Calculated properties

Task: estimate the r2SCAN meta-GGA result for a (101)-oriented surface of LuNaP2S6 (P-1, triclinic) (S-terminated, with S and S beneath, from the bulk band edges).
Answer: electron affinity 3.4 eV